According to r2SCAN meta-GGA, Sm2O5 [P4/mbm, no. 127] has a formation energy from the elements of -2.2 eV/atom.
According to r2SCAN meta-GGA, Ta2PbCs2O7 [Imm2, no. 44] has a G-modulus of 36 GPa and a Young's modulus of 89 GPa.